Compound  Symmetry  System  Functional  Result
VGaO4  I41/a  -  DFT (PBEsol)  formation enthalpy -2.05 eV per atom
ordered Sn1.5GeSi0.5N4  R3m  6 GPa  HSE12  computed min. direct gap 2.527 eV